layered hexagonal (held flat) AlN with Ca on 8.33% of the cation sites and Zr on 8.33% of the cation sites (clamped to the wurtzite phase's (0001) plane at +3% biaxial strain, one quasi-random Al40Ca4Zr4N48 cell) was studied in r2SCAN+rVV10 (remark: not checked against measurements), where its ΔE relative to the wurtzite film equals 181.4 meV per formula unit.
Within HSE06 on r2SCAN+rVV10 geometries, AlN with 8.33% cation-site Y doping in the layered-hexagonal (h-BN-type) phase, layers held planar (epitaxially strained to the (0001) plane of the wurtzite phase at +1% biaxial strain, single Al44Y4N48 SQS) (remark: not checked against measurements) is found to have a ΔE relative to the wurtzite film of 331.4 meV per formula unit.
layered hexagonal (held flat) ZnO with Ca on 8.33% of the cation sites (clamped to the wurtzite phase's (0001) plane at +1% biaxial strain, one quasi-random Zn44Ca4O48 cell) was studied in DFT-r2SCAN (remark: not checked against measurements), where its ΔE relative to the wurtzite film equals 172.9 meV per formula unit.